First-principles data

Calculations on α2-Ti₃Al (0001)/rhombohedral AlF₃ (10-11) with r2SCAN+rVV10 yield a minimum interfacial distance of 2.04 Å and an interfacial dipole of -1.79 eV.
Calculations on the cubic SrS (100)/cubic CsPbBr₃ (100) heterojunction with r2SCAN+rVV10 with HSE06 band edges yield a hole barrier from SrS into CsPbBr₃ of -1.07 eV and an electron barrier from CsPbBr₃ into SrS of 1.32 eV.
Calculations on fcc Ag (111)/cubic Li₂Se (111) with r2SCAN+rVV10 (remark: this method failed a lab check: work of separation) yield a work per unit area to separate the interface into two free surfaces of 0.599 J/m^2.
With r2SCAN with HSE06 band edges, we obtain for Ag on amorphous HfO₂ (remark: a learned potential made the glass; doubtful) a hole injection barrier of 3.87 eV.
Calculations on cubic LaPd₃ (110)/hexagonal Ba₄Ta₂O₉ (10-10), lattice match 2 with r2SCAN+rVV10 (remark: this method failed a lab check: work of separation) yield a work per unit area to separate the interface into two free surfaces of 1.17 J/m^2.
With r2SCAN+rVV10 with HSE06 band edges, we obtain for Ni(001) on PbWO4(001) (scheelite structure) an electron injection barrier of 1.52 eV.
With r2SCAN+rVV10 with HSE06 band edges, we obtain for P63/mmc Ti3SiC2(0001) on P21/c LaTaO4(001) (remark: this method failed a lab check: a barrier's change between two metals on one substrate) an electron injection barrier of 1.09 eV and a hole injection barrier of 3.91 eV.
When V (bcc, Im-3m) is measured, the mean surface energy is 2.5 J/m². With r2SCAN, we obtain for the (110) surface of V (Im-3m) a surface energy γ of 2.65 J/m^2.